First-principles data

crystal	symmetry	case	method	result
Ag2HgSiTe4	#82	(102) face	r2SCAN+rVV10	surface energy 0.4 J/m2
Ta3WB4	#38	-	DFT-r2SCAN	ratio of the second-greatest to the greatest of the three principal plasma energies 0.92; share of sunlight that a flat surface absorbs 41 %; transmittance of daylight through a film 200 nm thick 0.00 %; plasmonic quality −ε1/ε2 at 555 nm 0.05; reflectance at 555 nm 55 %; contrast of the reflectance between polarisations at 555 nm 7 points
MgZn2-type KNa2	-	(21-30) face	DFT-r2SCAN	surface energy 0.2 J/m2
AgPS	Pnma	-	r2SCAN+rVV10	shear modulus 17 GPa; Young's modulus 46 GPa